| Compound | Case | Functional | Remark | Result |
|---|---|---|---|---|
| bcc Mo asymmetric Σ75 (3 -4 0)/(2 -11 10) GB, 52.2° misorientation, with interstitial C | stability rank 26 (of 140 sites, from the most stable down) by ML interatomic potential, 0.67 solute atoms per nm² of area | RPBE | not checked against measurements | segregation energy from its most stable site in bulk Mo (negative if bound) -1.44 eV |
| a-SiO2 with a surface OH coverage of 4.1 per nm² | reaction [C2F3O2]* + Hf(NMe2)4 → NMe2* + [C2F3O2]Hf(NMe2)3 (Hf(NMe2)4 = tetrakis(dimethylamido)hafnium) at a full inhibitor layer of CF3COOH (bound by CF3COOH + OH* → C2O2F3* + H2O; 3.4 per nm²), 1.45 nm² supercell, gas pressure 10 Pa | transition-state theory on rev-vdW-DF2//r2SCAN+rVV10 | not checked against measurements; a higher saddle may lie on the way; from a constrained structure, not a true saddle; one patch of a glass that a learned potential made; the by-product is still bonded; the slab has a lower form; with estimated vibrations | log10 of the reverse rate constant in s⁻¹ (250 °C) 9.0 |
| freestanding (100)-oriented tetragonal ZrO2 (P42/nmc) thin film with a thickness of 8 cation layers | indexed in a 3.6 × 3.6 × 5.2 Å basis, double-sided H2O adsorption, 3 per side per 37 Å² cell | PBEsol on r2SCAN+rVV10 geometries | not checked against measurements; some molecules are loosely bound and turn easily; sensitive to the arrangement of H | magnitude of the difference between its faces' vacuum levels 0.01 eV |
| OH⁻ attack on a WO2(OH)-OWO2OH cluster representing WO3 with W–O bond rupture in aqueous medium | 1 further explicit water, etchant at 1 mol/L, hydrolysis | ωB97M-V/SMD//B3LYP-D4 | this method missed its lab check; includes the metal's uptake of water; the metal may hold too few waters; with so few waters the separated reactants lie too high, so the etchant seems too reactive; forms with a further bridge, which can be much lower, were left out | electronic energy of the reactant complex relative to the separated reactants -178.6 kJ/mol; electronic energy of the transition state relative to the separated reactants (W-O breaks) -166.5 kJ/mol; electronic energy of the product complex relative to the separated reactants -168.6 kJ/mol |
| Si(111) covered by 1 ML H (one per top Si atom) | etch step (*Si)3SiF + HF(g) + HF(g) → (*Si)2SiF2 + *SiH + HF(g) (HF breaking the Si-Si back bond, with a second HF as the proton's relay), 1.15 nm^2 surface supercell | HSE06-D3(BJ)//r2SCAN+rVV10 | not checked against measurements | co-adsorption energy of both molecules before reaction (negative if bound) -0.65 eV; reaction energy (from the separated reactants to the separated products) -0.41 eV; reaction energy (from the separated reactants to the adsorbed products, before desorption) -0.65 eV; desorption energy of the gaseous product 0.24 eV |
| Hf0.5Zr0.5O2:Mg (Pca2₁, 9.38% cation-site substitution, 4.69% of O sites vacant for charge balance) | stress-free, one Zr15Hf14Mg3O61 SQS, monodomain, 1 = long axis, 3 = polarization direction with fluorite as the nonpolar reference | r2SCAN+rVV10 | not checked against measurements | piezoelectric constant e33 -0.86 C/m²; piezoelectric constant e31 0.20 C/m²; piezoelectric constant e32 -0.96 C/m²; piezoelectric constant e15 0.21 C/m²; piezoelectric constant e24 0.89 C/m² |
| the reaction Cu(dmap)2* → Cu(dmap)* + dmap* on Al-terminated θ-CuAl2(001) precovered with 1.1 dmap per nm² | 1.83 nm² cell, dmap: 1-dimethylamino-2-propoxide | rev-vdW-DF2 | this method missed its lab check on clean surfaces' barriers; the surface itself rearranges | activation barrier from the adsorbed reactant 0.20 eV; energy of the transition state relative to the gas-phase reactant -4.09 eV |
| outward diffusion of O at the ferromagnetic Co(0001) surface | 2.1 O atoms/nm², from its most stable site 2.15 to 4.3 Å deep to that up to 2.15 Å deep | r2SCAN+rVV10 + harmonic transition-state theory on rescaled rev-vdW-DF2 geometries and vibrations | - | log10 of the rate constant in s⁻¹ (200 °C) -6.4; log10 of the rate constant in s⁻¹ (300 °C) -3.0; log10 of the rate constant in s⁻¹ (400 °C) -0.7 |
| gamma''-NbNi3 | r²SCAN geometry | LAK | - | mean Fermi velocity 4.86 ×10⁵ m/s |
| amorphous InGaZnO4 (cooled at 3 K/ps) | O atom (bonded to 1 In, 1 Ga and 2 Zn; 2.93 Å from the defect) at interstitial H (charge +1; as a hydroxyl; nearest metals Zn at 2.4 Å, Zn at 2.5 Å, In at 2.6 Å, In at 2.8 Å and Ga at 3.3 Å) | LAK on r2SCAN geometries | such values missed their lab check; a learned potential made the glass | quadrupole coupling C_Q of ¹⁷O -1.31 MHz |
| bismuth-doped tetragonal ZrO2 (space group P42/nmc) with Bi on 12.5% of its cation sites and compensating vacancies on 3.12% of its O sites | fully relaxed, single Zr28Bi4O62 SQS | r2SCAN+rVV10 | this method missed its lab check | energy relative to the polar Pca21 phase -24.7 meV per formula unit |
| bare α-Al2O3(0001) | surface Al atom (bonded to 3 O, and to O of the adsorbate; 0.3 Å above the adsorbate-free surface's top heavy atom) beside intact adsorbed MeOH, coverage 0.73 per nm² | r2SCAN ΔSCF on r2SCAN+rVV10 geometries | its calibration, in a metal, may not carry over | core-level Al 2p3/2 binding energy (from the vacuum level of the adsorbate-free surface, calibrated to one measured line) 78.63 eV |
| CH3C(CH3)N adsorbed on the Ni (111) facet | - | rev-vdW-DF2 | - | shortest bond from adsorbate C to surface Ni 2.34 Å; shortest bond from adsorbate N to surface Ni 1.85 Å; C-C bond length within the adsorbate 1.50 Å; C-N bond length within the adsorbate 1.33 Å |
| pristine W(110) | reaction [C5H14NSi]* + Hf(NMe2)4 → NMe2* + [C5H14NSi]Hf(NMe2)3* (Hf(NMe2)4 = tetrakis(dimethylamido)hafnium) at a full inhibitor layer of (dimethylamino)trimethylsilane (bound by SiMe3(NMe2) → SiC5H14N* + ½ H2; 2.0 per nm²), 1.48 nm² supercell, gas pressure 10 Pa | transition-state theory on r2SCAN+rVV10 | not checked against measurements; the product can fall back, so it assumes a further step that takes 1 s; with estimated vibrations | log10 of the net rate per site in s⁻¹, ignoring competing reactions (150 °C) -26.1; log10 of the net rate per site in s⁻¹, ignoring competing reactions (250 °C) -22.5; log10 of the net rate per site in s⁻¹, ignoring competing reactions (350 °C) -21.0 |
| Si40O40N18C10H14 model of amorphous SiOCN with 11 at.% hydrogen | reaction Si-O + H2 → Si-H + H-O of one molecule with one Si-O bond, one representative site, d(Si–O) = 1.63 Å, ∠Si–O–Si = 160°, attacked Si bound to 3 O + 1 C, leaving O to 2 Si | rev-vdW-DF2 on r2SCAN+rVV10 geometries | the same calculation in r2SCAN+rVV10 missed its lab check on reaction energies; the glass is a bond-switching model | reaction energy (from the free gas and the empty glass, negative if favourable) 2.18 eV |
| amorphous In-Zn oxide (In:Zn = 2:1) | In atom (with a share of the trapped electrons; neighbours O at 2.08, 2.09, 2.24 and 2.29 Å; nearest metal Zn at 2.58 Å; 1.68 Å from the defect) at an O vacancy (charge 0; the missing O was bonded to 3 In and 1 Zn; nearest metals In at 1.7 Å, Zn at 1.8 Å, In at 2.2 Å, In at 3.0 Å and In at 3.3 Å) | r2SCAN ΔSCF | not checked against measurements; a learned potential made the glass; it may ionize in a larger cell | core-level In 3d binding-energy shift (relative to its element's mean in the defect-free film) -0.94 eV |